DFT results

## Zn6S3Te2Se (space group C2)
revTPSS results
remark: doubtful: it includes the strain energy of another functional's geometry
energy of mixing ΔE_mix (reference states: Zn2STe and Zn2SSe, both in space group P-4m2): 2.799 meV/atom